DFT results

Within LDA, a (10-11) thin film of Ta2W3Mo2 (thickness ≈ 11 Å, indices referred to the ordered cell, Nb substituted for the outermost Ta) is found to have a work function of 3.6 eV.
Within HISS+SOC, the (11-20) surface of Au2SnSb in R3m (4.1 Å film) is found to have a work function of 4.9 eV.
the rhombohedral Pt6Ga8Ge (0001) surface in R-3 (10.5 Å thick layer) was studied in PBEsol, where its work function equals 4.3 eV.
The (100) surface of VCr7 in I4/mmm (10.0 Å film) was studied in vdW-DF2, where its work function equals 5.0 eV.
The (010) surface of Pd5NiGeSi2 in Amm2 (11.3 Å film) was studied in r²SCAN+rVV10, where its work function equals 4.8 eV.
Within HSE06, the monoclinic RuCoNi (100) surface in C2/m (15.7 Å thick layer) (remark: doubtful) is found to have a work function of 3.8 eV.
Within HSE06, the hexagonal YbPdPb (10-10) surface in P-62m (20.3 Å thick layer) is found to have a work function of 3.3 eV.
The (100) surface of Pt5Zn2Al in Pbam (5.4 Å film) was studied in r2SCAN, where its work function equals 4.8 eV.